First-principles data

Task: estimate the HSE06 result for an As vacancy near the interface of pseudomorphic In0.5Al0.5As on In0.5Ga0.5As(001) (0.7 Å into the In0.5Ga0.5As from interface 1, at a site bonded to 1 Al + 1 Ga + 2 In) (remark: one site in one model; one charge is only metastable; the defect moves or rebonds away from this site; not converged with the cell's size; this method missed its lab check).
Answer: thermodynamic charge-state transition energy (-2/-3) from the valence band top of In0.5Al0.5As 1.3 eV and distance below the In0.5Al0.5As CBM of the Fermi level at which charge states -2 and -3 have equal formation energy 0.04 eV